First-principles data

DD-PBE0 on HSE06 geometries predicts that a Nb–N defect pair (Nb(Zr)–N(O)) in monoclinic zirconium oxide (charge +1, spin 1/2, on the O site with 3 Zr at a mean 2.09 Å, about C1 symmetry, nucleus: Zr with 6 O at 2.03 to 2.27 Å and 1 N at 2.25 Å, 2.25 Å from the atom with the most spin) (remark: hardly checked against measurements for such a metal; this charge is never the stable one; the isotropic part is numerically unsure by about 3 MHz; the isotropic part lacks core polarization) has an isotropic ⁹¹Zr hyperfine coupling a of 8.23 MHz.
DFT-HSE06 predicts that La on Zr's site next to W on Hf's site in HfZrO4 [Pc] (polar orthorhombic phase, Hf and Zr in alternate (001) planes, charge 0, spin 1/2, about C1 symmetry, nucleus: Zr with 7 O at 2.03 to 2.26 Å, 3.48 Å from the atom with the most spin) (remark: hardly checked against measurements for such a metal; the isotropic part is numerically unsure by about 3 MHz; the isotropic part lacks core polarization) has an isotropic ⁹¹Zr hyperfine coupling a of -8.91 MHz.
PBEsol on HSE06 geometries predicts that a N–N defect pair (N(O)–N(O)) in zirconium orthosilicate [I41/amd] (charge -1, spin 1/2, about C1 symmetry, nucleus: Zr with 7 O at 2.12 to 2.35 Å and 1 N at 2.19 Å, 4.77 Å from the atom with the most spin) (remark: this charge is never the stable one; the isotropic part is numerically unsure by about 3 MHz; the isotropic part lacks core polarization) has an isotropic ⁹¹Zr hyperfine coupling a of -12.5 MHz.
DFT-HSE06 gives a vacancy–Zr defect pair (v(O)–Zr(La)) in hexagonal lanthanum(III) oxide [P-3m1] (charge 0, spin 1/2, on the O site with 4 La at a mean 2.39 Å, about Cs symmetry, nucleus: Zr with 4 O at 2.06 to 2.24 Å, part of the defect and with the most spin) (remark: hardly checked against measurements for such a metal; this charge is never the stable one; the isotropic part is numerically unsure by about 3 MHz; the isotropic part lacks core polarization) an isotropic ⁹¹Zr hyperfine coupling a of 65.8 MHz.
DD-PBE0 on HSE06 geometries gives a substitutional Zr impurity at the Ga site in 3C-gallium(III) phosphide (charge -1, spin 1, about Td symmetry, nucleus: Zr with 4 P at 2.51 to 2.52 Å, part of the defect and with the most spin) (remark: hardly checked against measurements for such a metal; a mean over unlike nuclei or directions; much of the isotropic part may be the PAW potential's error; the isotropic part is numerically unsure by about 3 MHz; the orbital term is left out, and may be large; the isotropic part lacks core polarization) an isotropic ⁹¹Zr hyperfine coupling a of 46.4 MHz.
DD-PBE0 on HSE06 geometries gives Si on Al's site next to Zr on Al's site in wurtzite AlN [P63mc] (charge +1, spin 1/2, about C1 symmetry, nucleus: Zr with 5 N at 2.03 to 2.73 Å, part of the defect and with the most spin) (remark: hardly checked against measurements for such a metal; much of the isotropic part may be the PAW potential's error; the isotropic part is numerically unsure by about 3 MHz; the orbital term is left out, and may be large; the isotropic part lacks core polarization) an isotropic ⁹¹Zr hyperfine coupling a of 89.9 MHz.